Calculated properties

[GGA-PBEsol] Co2Ge in Pnma, (010) surface, 5.7 Å film: net moment = 0.73 μB per atom